Calculated properties

HSE06 hybrid DFT predicts that C on S's site next to Mo on W's site in 2H-WS2 (P63/mmc) (2H polytype, at the measured lattice, charge 0, Cs symmetry, local vibrational mode: the 2nd highest of 5) has a wave number within the harmonic approximation of 652 cm⁻¹. GGA-PBEsol gives the band of the symmetric C-H stretch of CH3 bonded to Si (3 modes per cell) at the reacting site before the step O-SiMe3* + Al2Me6 → O-Al2Me5* + SiMe4 (earlier: SiMe3(NMe2) binds at O-H and loses NMe2 as HNMe2) on hydroxylated (0001) surface of α-Al₂O₃ at a bridging OH coverage of 15.3 nm⁻² (cell area 1.4 nm²) (remark: such values missed their lab check in r2SCAN+rVV10) an intensity-weighted mean harmonic frequency of 2936 cm⁻¹. GGA-PBEsol predicts that the band of the bend of OH bonded to two Zn (mixed with the bend of OH bonded to Al and In; bend of OH bonded to Ga; the higher in wavenumber of 2 such; one mode per cell) at the reacting site before the step O-AlCl2* + H2O → O-AlCl(OH)* + HCl (earlier: AlCl3 monomer binds at O-H and loses Cl as HCl) on amorphous InGaZnO4 with 6.9 OH per nm² (1.2 nm² cell) (remark: such values missed their lab check in r2SCAN+rVV10; one small patch, and a learned potential made the glass) has a wave number (harmonic) of 893 cm⁻¹. GGA-PBEsol gives the band of the skeletal bend at W bonded to five F and O (mixed with the torsion of OH bonded to Si; one mode per cell) at the reacting site after the step O-SiMe3* + WF6 → O-WF5* + SiMe3F (earlier: SiMe3(NMe2) binds at O-H and loses NMe2 as HNMe2) on OH-terminated α-cristobalite SiO₂(101) with 4.9 single Si-OH groups per nm² (cell area 1.6 nm²) (remark: such values missed their lab check in r2SCAN+rVV10; the product may have lower forms; less sure, as it couples to atoms that were held) a wave number (harmonic) of 301 cm⁻¹.